Calculated properties

Compound	System	Functional	Remark	Result
amorphous SiO₂ with 4.1×10¹⁴ OH/cm²	reaction O-H* + Ru(acac)3 → O-Ru(acac)2* + Hacac (Ru(acac)3 = tris(acetylacetonato)ruthenium) at a full inhibitor layer of acetic acid (bound by AcOH + OH* → C2H3O2* + H2O; 3.4 per nm²), less one molecule per cell,, 1.45 nm² supercell, gas pressure 10 Pa	transition-state theory on r²SCAN+rVV10	not checked against measurements; crowded by its periodic images; from a constrained structure, not a true saddle; one patch of a glass that a learned potential made; the slab has a lower form; the top may be a constrained point on the way into the layer; with estimated vibrations	common logarithm of the net per-site reaction rate in s⁻¹ at 150 °C, competition from other reactions ignored -11.2; common logarithm of the net per-site reaction rate in s⁻¹ at 250 °C, competition from other reactions ignored -10.0; common logarithm of the net per-site reaction rate in s⁻¹ at 350 °C, competition from other reactions ignored -9.2
amorphous RuO₂ film on Ru(0001) bearing 3.8 OH/nm² (model of the native oxide on Ru)	reaction Hf(MeCp)2Me2 → Hf(MeCp)2Me* + Me* (Hf(MeCp)2Me2 = dimethylbis(methylcyclopentadienyl)hafnium), 1.57 nm² supercell, gas pressure 10 Pa	transition-state theory on rev-vdW-DF2//r²SCAN+rVV10	this method missed its lab check on sticking probabilities; its electronic state is in doubt; no saddle was found; one patch of a glass that a learned potential made; the product can fall back, so it assumes a further step that takes 1 s	common logarithm of the net per-site reaction rate in s⁻¹ at 150 °C, competition from other reactions ignored 4.1; common logarithm of the net per-site reaction rate in s⁻¹ at 250 °C, competition from other reactions ignored 4.1; common logarithm of the net per-site reaction rate in s⁻¹ at 350 °C, competition from other reactions ignored 2.1; common logarithm of the net per-site reaction rate in s⁻¹ at 450 °C, competition from other reactions ignored -0.3
amorphous HfO₂ with 6.7×10¹⁴ OH/cm²	reaction [C2H3O2]* + HfCp(OMe)3 → OMe* + [C2H3O2]Hf(C5H5)(OMe)2* (HfCp(OMe)3 = (cyclopentadienyl)trimethoxohafnium) at a full inhibitor layer of acetic acid (bound by AcOH + OH* → C2H3O2* + H2O; 6.7 per nm²), less one molecule per cell,, 1.19 nm² supercell, gas pressure 10 Pa	transition-state theory on HSE06-D3(BJ)//r²SCAN+rVV10	not checked against measurements; a higher saddle may lie on the way; an unconfirmed saddle; one patch of a glass that a learned potential made; with estimated vibrations	common logarithm of the net per-site reaction rate in s⁻¹ at 150 °C, competition from other reactions ignored -13.9; common logarithm of the net per-site reaction rate in s⁻¹ at 250 °C, competition from other reactions ignored -12.7; common logarithm of the net per-site reaction rate in s⁻¹ at 350 °C, competition from other reactions ignored -11.9
clean TiN(100) surface	reaction MoCl5 → MoCl4* + Cl* at a full inhibitor layer of 2,2,6,6-tetramethyl-3,5-heptanedione (enol) (bound by Hthd → C11H19O2* + ½ H2; 1.7 per nm²), less one molecule per cell,, 1.78 nm² supercell, gas pressure 10 Pa	transition-state theory on rev-vdW-DF2//r²SCAN+rVV10	not checked against measurements; its electronic state is in doubt; the product can fall back, so it assumes a further step that takes 1 s; with estimated vibrations	common logarithm of the net per-site reaction rate in s⁻¹ at 250 °C, competition from other reactions ignored -0.4; common logarithm of the net per-site reaction rate in s⁻¹ at 400 °C, competition from other reactions ignored -0.2; common logarithm of the net per-site reaction rate in s⁻¹ at 550 °C, competition from other reactions ignored 0.0
amorphous Al₂O₃ with a surface F density of 7.2 nm⁻²	reaction Ru(dmbd)(CO)3 → Ru(dmbd)(CO)2* + CO (Ru(dmbd)(CO)3 = tricarbonyl(2,3-dimethylbutadiene)ruthenium), 1.11 nm² supercell, gas pressure 10 Pa	transition-state theory on optB88-vdW//r²SCAN+rVV10	r2SCAN+rVV10 missed its lab check on sticking probabilities; one patch of a glass that a learned potential made; the slab has a lower form	common logarithm of the net per-site reaction rate in s⁻¹ at 150 °C, competition from other reactions ignored -3.9; common logarithm of the net per-site reaction rate in s⁻¹ at 250 °C, competition from other reactions ignored -2.9; common logarithm of the net per-site reaction rate in s⁻¹ at 350 °C, competition from other reactions ignored -2.6; common logarithm of the net per-site reaction rate in s⁻¹ at 450 °C, competition from other reactions ignored -2.3
clean C54-TiSi₂(001)	reaction C5H4N* + H2O → pyridine + OH* at a full inhibitor layer of pyridine (bound by pyridine → C5H4N* + H*; 3.8 per nm²), 1.57 nm² supercell, gas pressure 10 Pa	transition-state theory on rev-vdW-DF2//r²SCAN+rVV10	r2SCAN+rVV10 missed its lab check on layers' densities and losses; other bonds change too; the loss may only thin the layer; the slab has a lower form	common logarithm of the net per-site reaction rate in s⁻¹ at 150 °C, competition from other reactions ignored -1.6; common logarithm of the net per-site reaction rate in s⁻¹ at 250 °C, competition from other reactions ignored -1.0; common logarithm of the net per-site reaction rate in s⁻¹ at 350 °C, competition from other reactions ignored -0.6; common logarithm of the net per-site reaction rate in s⁻¹ at 450 °C, competition from other reactions ignored -0.2
bare W(110)	reaction ZrCp(NMe2)3 → C11H22N3Zr* + H* (by C-H scission; ZrCp(NMe2)3 = (cyclopentadienyl)tris(dimethylamido)zirconium) at a full inhibitor layer of (dimethylamino)trimethylsilane (bound by SiMe3(NMe2) → SiC5H14N* + ½ H2; 2.0 per nm²), 1.48 nm² cell, gas at 10 Pa	transition-state theory on rev-vdW-DF2//r²SCAN+rVV10	not checked against measurements; a product has no bond to the surface, and might desorb; assumes that the H is carried off; with estimated vibrations	common logarithm of the net per-site reaction rate in s⁻¹ at 150 °C, competition from other reactions ignored -17.1; common logarithm of the net per-site reaction rate in s⁻¹ at 250 °C, competition from other reactions ignored -15.3; common logarithm of the net per-site reaction rate in s⁻¹ at 350 °C, competition from other reactions ignored -13.9
amorphous Si₃N₄ surface with 4.3 NH₂ nm⁻² and 4.3 NH nm⁻²	reaction N-H* + Ir(MeCp)(chd) → N-Ir(chd)* + MeCpH (Ir(MeCp)(chd) = (1,3-cyclohexadiene)(methylcyclopentadienyl)iridium), 1.16 nm² supercell, gas pressure 10 Pa	transition-state theory on rev-vdW-DF2//r²SCAN+rVV10	this method missed its lab check on sticking probabilities; a higher saddle may lie on the way; includes a surface proton's move; its edge-sharing tetrahedra may be unusually reactive; one patch of a glass that a learned potential made; the slab has a lower form	common logarithm of the net per-site reaction rate in s⁻¹ at 150 °C, competition from other reactions ignored -13.0; common logarithm of the net per-site reaction rate in s⁻¹ at 250 °C, competition from other reactions ignored -11.0; common logarithm of the net per-site reaction rate in s⁻¹ at 350 °C, competition from other reactions ignored -9.6; common logarithm of the net per-site reaction rate in s⁻¹ at 450 °C, competition from other reactions ignored -8.5
bare (0001) face of ruthenium	reaction HfCp(NMe2)3 → C11H22HfN3* + H* (by C-H scission; HfCp(NMe2)3 = (cyclopentadienyl)tris(dimethylamido)hafnium) at a full inhibitor layer of 1-octanethiol (bound by OctSH → C8H17S* + ½ H2; 5.7 per nm²), less one molecule per cell,, 1.57 nm² supercell, gas pressure 10 Pa	transition-state theory on rev-vdW-DF2//r²SCAN+rVV10	not checked against measurements; from a constrained structure, not a true saddle; the final products' energy is unknown; the inhibitors move aside, over an unknown barrier; the reference layer relaxed to a lower form; with estimated vibrations	common logarithm of the net per-site reaction rate in s⁻¹ at 150 °C, competition from other reactions ignored -49.0; common logarithm of the net per-site reaction rate in s⁻¹ at 250 °C, competition from other reactions ignored -41.0; common logarithm of the net per-site reaction rate in s⁻¹ at 350 °C, competition from other reactions ignored -35.5
bare (111) face of iridium	reaction Ru(tmm)(CO)3 → C7H5O3Ru* + H* (by C-H scission; Ru(tmm)(CO)3 = tricarbonyl(trimethylenemethane)ruthenium) at a full inhibitor layer of aniline (bound by aniline → aniline*; 1.3 per nm²), less one molecule per cell,, 1.59 nm² supercell, gas pressure 10 Pa	transition-state theory on optB88-vdW//r²SCAN+rVV10	not checked against measurements; assumes that the H is carried off; with estimated vibrations	common logarithm of the net per-site reaction rate in s⁻¹ at 150 °C, competition from other reactions ignored 4.2; common logarithm of the net per-site reaction rate in s⁻¹ at 250 °C, competition from other reactions ignored 4.2; common logarithm of the net per-site reaction rate in s⁻¹ at 350 °C, competition from other reactions ignored 4.1
2×1 reconstruction of the Si₀.₅Ge₀.₅ (100) surface terminated with one hydrogen per dimerized atom	reaction Ge-H* + RuO4 → Ge-(RuO4·H)*, 1.22 nm² supercell, gas pressure 10 Pa	transition-state theory on r²SCAN+rVV10	this method missed its lab check on sticking probabilities; a lower, reacted state exists; one random arrangement of the alloy; with estimated vibrations	common logarithm of the net per-site reaction rate in s⁻¹ at 150 °C, competition from other reactions ignored 4.1; common logarithm of the net per-site reaction rate in s⁻¹ at 250 °C, competition from other reactions ignored 3.7; common logarithm of the net per-site reaction rate in s⁻¹ at 350 °C, competition from other reactions ignored 3.4; common logarithm of the net per-site reaction rate in s⁻¹ at 450 °C, competition from other reactions ignored 3.1
bare (111) face of copper	reaction Al(iBu)3 → C12H26Al* + H* (by C-H scission; Al(iBu)3 = triisobutylaluminium) at a full inhibitor layer of aniline (bound by aniline → C6H6N* + ½ H2; 5.4 per nm²), less one molecule per cell,, 1.48 nm² supercell, gas pressure 10 Pa	transition-state theory on r²SCAN+rVV10	not checked against measurements; assumes that the H is carried off; with estimated vibrations	common logarithm of the net per-site reaction rate in s⁻¹ at 150 °C, competition from other reactions ignored -11.3; common logarithm of the net per-site reaction rate in s⁻¹ at 250 °C, competition from other reactions ignored -9.6; common logarithm of the net per-site reaction rate in s⁻¹ at 350 °C, competition from other reactions ignored -8.4